First-principles data

Calculations on the reaction Al(CH₃)₂Cl* → Al(CH₃)Cl* + CH₃* on the Al/Ni termination of NiAl(110) precovered by PF₃ at 3.2 per nm² (0.94 nm² cell) with RPBE//rev-vdW-DF2 (remark: it may split as it lands; the reactant is unbound in this method, so this means little) yield an activation barrier relative to the adsorbed reactant of 0.51 eV.

With RPBE//rev-vdW-DF2, we obtain for the reaction Mo(CH2CHCH2)Cp(CO)2* → Mo(CH2CHCH)Cp(CO)2* + H* on Mo(110) precovered with 11.4 O per nm² (1.75 nm² cell) (remark: the layer rearranges into a higher form than its reference, and a lower one may exist; the layer has a lower arrangement that the search missed; the reactant is unbound in this method, so this means little) an activation barrier relative to the adsorbed reactant of 0.33 eV.

With r2SCAN+rVV10//rev-vdW-DF2, we obtain for the surface dissociation step CH₃O* + * → HCHO* + H* on Si/Ti-terminated Ti₅Si₃(0001) (remark: the same calculation in rev-vdW-DF2 missed its lab check; run without spin, with rev-vdW-DF2's change with spin added; the program warned about an electronic state) an activation barrier relative to the adsorbed reactant of 0.92 eV.

With rev-vdW-DF2, we obtain for the reaction RhF6* → RhF5* + F* on Rh(111) precovered with 9.9 Si per nm² (1.01 nm² cell) (remark: this method missed its lab check on clean surfaces' barriers; an adsorbed state may be short-lived; it may split as it lands; further bonds break past the saddle) an activation barrier relative to the adsorbed reactant of 0.04 eV.